Computed values

We ran PET-OMat-S (machine-learned potential) on WGeSi<sub>2</sub>O<sub>8</sub> (Pmmm, #47) and found that its modulus of rigidity (Hill average) is 116.5 GPa, its modulus of elasticity (Hill average) is 297.7 GPa, its Poisson's ratio from the Hill-averaged bulk and shear moduli is 0.278, its polycrystalline longitudinal sound velocity is 7.741 km/s, its transverse wave speed c<sub>T</sub> in a polycrystalline solid is 4.294 km/s and its Debye temperature Θ<sub>D</sub> from the average sound velocity is 668.8 K.
When Ga<sub>2</sub>CS (R-3m, #166) is calculated with PET-MAD-S 1.6 (machine-learned potential), the modulus of rigidity (Hill average) is 83.16 GPa, the modulus of elasticity (Hill average) is 210.0 GPa, the C<sub>11</sub> is 286.2 GPa, the C<sub>12</sub> is 81.72 GPa, the C<sub>13</sub> is 70.78 GPa and the C<sub>33</sub> is 309.4 GPa.